With r²SCAN, we obtain for O2 Rb1 Sm1 (space group R-3m, rhombohedral) (uniaxial [0001] strain of -1.5%) an electronic density of states near the Fermi level (within about 0.2 eV) of 1.319 states/eV per atom, a mean magnitude of the group velocity on the Fermi surface of 0.248 10⁵ m/s, a spin polarisation in the vicinity of the Fermi level of 100 % and a maximum local spin moment of 4.882 μ_B.
With vdW-DF-cx, we obtain for Nb3 S4 Se4 Ti1 (space group P3m1, trigonal) (under 6 GPa pressure) an electronic density of states near the Fermi level (within about 0.4 eV) of 0.609 states/eV per atom and a maximum local spin moment of 0.002 μ_B.
Calculations on Al1 As6 Ga6 Sb1 (space group R3m, rhombohedral) with PET-OMat-S+D3(BJ) (machine-learned potential) yield a bulk modulus B_0 of 63 GPa.
With PBEsol+SOC, we obtain for Ir1 O6 Sr3 (space group Fm-3m, cubic) a net magnetization of 0.01 μB/atom.
Calculations on Mg3 S5 Se2 Zn4 (space group R3m, rhombohedral) with HSE06 yield a theoretical band gap of 3.04 eV.
With PBEsol, we obtain for Sb1 Ti7 (space group I4/mmm, tetragonal) a mean atomic volume of 17.0 Å³ per atom.
Calculations on CS2 (space group P42/mnm) (at 0.5 GPa) with rVV10 yield a conduction-band effective mass of 0.96 mₑ.
Calculations on MgTiCdGa (space group Pmmm) (-1% biaxial strain in the (010) plane) with MACE-MPA-0 (machine-learned potential) yield a mean atomic volume of 17.8 Å³ per atom.
Calculations on In3 S1 Sc4 (space group Cmmm, orthorhombic) with HSE06 yield an electronic density of states near the Fermi level (within about 0.2 eV) of 0.428 states/eV per atom.
With r²SCAN, we obtain for Mg1 Mn1 O6 Te1 (space group P312, trigonal) (under 4 GPa pressure) (remark: not the ground state) a conduction-band effective mass of 1.04 mₑ.
Calculations on Al1 Ba1 Ca2 F1 O4 (space group I4/mcm, tetragonal) with r²SCAN yield a theoretical band gap of 5.34 eV.
Calculations on RbCdCl2Br (space group P4/mmm) (+2% uniaxial strain along [001]) with r2SCAN+D3(BJ) yield a mean atomic volume of 29.7 Å³ per atom.
Calculations on Br3 C1 F1 (space group Pnma, orthorhombic) (under 4.5 GPa pressure) with PET-OMAD-S+D3(BJ) (machine-learned potential) yield a softest optical mode frequency at q = 0 (negative if unstable) of 38.03 1/cm.
Calculations on Cu15 Pd1 (space group P-6m2, hexagonal) with r²SCAN yield an enthalpy of formation of 0.00 eV/atom.
With r²SCAN, we obtain for Ru2NiSnSi2 (space group P4/mmm) an electronic density of states near the Fermi level (within about 0.2 eV) of 0.365 states/eV per atom, a Hill shear modulus of 59.38 GPa, a Young's modulus (Voigt–Reuss–Hill average) of 162.1 GPa, an elastic tensor component C11 of 353.9 GPa, an elastic tensor component C12 of 130.6 GPa and an elastic tensor component C13 of 134.9 GPa.
Calculations on O4 Os1 (space group I-42m, tetragonal) with HSE06+D3 yield a theoretical band gap of 4.60 eV.
Calculations on Au1 Ru2 Y3 (space group P4/mmm, tetragonal) with SG4 yield a mean atomic volume of 20.0 Å³ per atom.
Calculations on Os1 Ta3 (space group Pm-3n, cubic) (uniaxial [110] strain of +1.5%) with MACE-MPA-0 (machine-learned potential) yield a mean atomic volume of 16.9 Å³ per atom.
With PBEsol, we obtain for B4 Mg1 (space group Pnma, orthorhombic) (ε_biax = +1.2% in the (001) plane) a strain energy of 2.321 meV/atom and a mean biaxial stress (tension positive) of 3.551 GPa.
Calculations on Nb3 Ru2 Si4 Ta1 (space group Cm, monoclinic) with PET-OMat-S (machine-learned potential) yield an enthalpy of formation of -0.63 eV/atom.
With PBEsol, we obtain for HgBe2Te3 (space group Imm2) a crystal density of 6.514 g/cm³, an average nearest-neighbor distance of 2.488 Å, a unit cell dimension a of 4.131 Å, a cell length b of 12.45 Å, a c-axis length of 5.965 Å and a mean Be-site bond distance (CN = 4) of 2.447 Å.
With HSE06, we obtain for Hg1 Pb3 Te4 (space group R-3m, rhombohedral) a theoretical min. direct gap of 1.070 eV.
With MACE-MPA-0 (machine-learned potential), we obtain for Cd2 S1 Te4 Zn3 (space group R3m, rhombohedral) ([1-100], [11-20] shear strain component = +2.25%) a strain energy of 0.625 meV/atom and a shear stress of 0.283 GPa.
With PBEsol, we obtain for Cr1 Mo3 N4 (space group R-3m, rhombohedral) a theoretical band gap of 0.00 eV.
Calculations on Al1 Ir1 Rh1 Zn1 (space group P4_222, tetragonal) with PET-OMAD-S (machine-learned potential) yield a mean atomic volume of 13.2 Å³ per atom.
In experiments on unstrained SeO2 (P42/mbc), the refractive index is 1.76 (at 589 nm). Calculations on SeO2 (space group Pmc21) (+0.75% biaxial strain in the (100) plane) with r2SCAN+D3(BJ) yield an energy at which optical absorption first reaches 10 per micrometre of 4.464 eV, a R at 589 nm of 13.45 %, a refractive index at a wavelength of 589 nm of 2.158, an absorption index k at 589 nm of 0.000, a refractive index at a wavelength of 193 nm of 2.239 and an absorption index k at 193 nm of 1.359.
With PBEsol, we obtain for Cu4 Hf1 Pd4 Ti2 Zn4 Zr1 (space group I-42m, tetragonal) an enthalpy of formation of -0.39 eV/atom.
With BEEF-vdW, we obtain for RuNi3Cu4 (space group Cmm2) a net magnetization of 0.22 μB/atom.
In experiments on CoCr0.25Ga0.75 (alloy), the saturation moment per atom is 0.35 μB (0 K, quenched, bulk magnetic measurements). With LDA, we obtain for Co4 Cr1 Ga3 (space group P4/mmm, tetragonal) a net magnetization of 0.40 μB/atom.
Calculations on O8 Pt5 (space group F-43m, cubic) with optB88-vdW yield a theoretical band gap of 0.17 eV.
With rMS-RPBEl, we obtain for La2S2Se (space group R-3m) (remark: doubtful: it includes the strain energy of another functional's geometry) an enthalpy of formation of -2.04 eV/atom.
Calculations on Sc4Bi3Se (space group Cmmm) (at 1.5 GPa) with PBEsol yield a mean atomic volume of 24.1 Å³ per atom.